Computed values

## α-Al2O3 in R-3c, La on Al's site next to La on Al's site, charge 0
r2SCAN results
remark: such values missed their lab check
defect-induced change in the 1s binding energy of one oxygen atom 4.0 Å from the center of the defect (initial-state model, relative to the perfect crystal): 0.41 eV
defect-induced change in the 1s binding energy of one oxygen atom 4.2 Å from the center of the defect (initial-state model, relative to the perfect crystal): -0.45 eV
defect-induced change in the 1s binding energy of one oxygen atom 4.4 Å from the center of the defect (initial-state model, relative to the perfect crystal): 0.37 eV

## bare monoclinic HfO2(001), Ta atom (bonded to 5 Cl, and to O of the surface) of intact adsorbed TaCl5, coverage 0.95 per nm²
PBEsol ΔSCF on r2SCAN+rVV10 geometries results
remark: its lab check passed, but had no case like this; the surface is metastable, as it has a lower form; its calibration, in a metal, may not carry over; at best metastable, as a reacted form is lower; less sure for a transition metal in a compound
Ta 4f7/2 binding energy (referenced to the vacuum level of the adsorbate-free surface, calibrated to one measured line): 31.84 eV

## zinc interstitial in amorphous Ta4N, relaxed from the largest voids, site-averaged
PBEsol on r2SCAN geometries results
remark: the same calculation in r2SCAN missed its lab check; a learned potential made the glass; single hops understate the barrier to diffusion
energy barrier of the most facile single hop: 2.39 eV
solution energy at the transition state of the lowest-barrier hop (bulk Zn reference): 2.17 eV

## dissociation of SiCl2F2* into SiClF2* and Cl* on the Si-terminated HfSi(210) surface (lattice parameters b < c < a)
rev-vdW-DF2 results
remark: this method missed its lab check; DFT didn't follow the whole path
ETS − EIS, with the adsorbed reactant as initial state: 0.35 eV
transition-state level on the energy profile, with the gas-phase reactant as zero: -0.20 eV